[HSE06@PBE] rhombohedral B₆O [R3̄m, No. 166], -3% biaxial strain in (0001), no Poisson relaxation: calculated VBM–CBM gap = 3.00 eV
[r2SCAN meta-GGA] cubic NiAg₂Al intermetallic [F4̄3m, No. 216], in the NiCu₂Al lattice: c44 = 136.6 GPa, maximum local spin moment = 0.000 μ_B, Hill-averaged Poisson ratio = 0.444